Simulation summary

| crystal | symmetry | system | functional | remark | result |
|---|---|---|---|---|---|
| Fe$_3$SSe$_2$ | No. 63 | lattice fixed to that of Cu$_3$SSe$_2$ | PBE | - | electronic density of states near the Fermi level (within about 0.4 eV) 1.038 states/eV per atom; near-E$_F$ spin polarization -37.32 %; highest spin moment of any atom 2.697 μ_B |
| WVO4 | P21/c | spins alternating (001) planes | LDA+U | - | electronic density of states near the Fermi level (within about 0.4 eV) 0.387 states/eV per atom; highest spin moment of any atom 1.785 μ_B |
| C$_5$HfSi$_5$Sn | No. 156 | at a pressure of 15 GPa | r2SCAN | doubtful | electronic density of states near the Fermi level (within about 0.4 eV) 0.170 states/eV per atom |
| Mg2CdCu3O6 | R32 | - | PBEsol | - | electronic density of states near the Fermi level (within about 0.4 eV) 0.448 states/eV per atom |
| Nb5MoC3As3 | P3m1 | - | PBEsol | - | electronic density of states near the Fermi level (within about 0.4 eV) 0.562 states/eV per atom |
| MoNb$_2$Se$_8$W | No. 25 | ε_[001] = -2.25%, uniaxial | PBE | doubtful: the average over energy may be far from the value at the Fermi level itself, and can even change the other way | electronic density of states near the Fermi level (within about 0.4 eV) 0.469 states/eV per atom |
| Ge$_2$PbV | No. 156 | - | PBE | doubtful | electronic density of states near the Fermi level (within about 0.4 eV) 0.633 states/eV per atom; near-E$_F$ spin polarization 26.06 %; highest spin moment of any atom 2.020 μ_B |
| G-phase Ge$_7$Ni$_{16}$Ti$_6$ | - | under biaxial strain of +2.4% in the (110) plane | r2SCAN | - | electronic density of states near the Fermi level (within about 0.4 eV) 0.668 states/eV per atom |